Computed values

Crystal & Symmetry & Theory & CBM energy minus n-type Fermi-level pinning energy [eV] & p-type Fermi-level pinning energy above the valence-band maximum [eV] \\
\hline
Ca$_{3}$VN$_{3}$ & No. 63 & the study of doping limits (r²SCAN, against HSE06's band edges) & -0.522 & -0.08 \\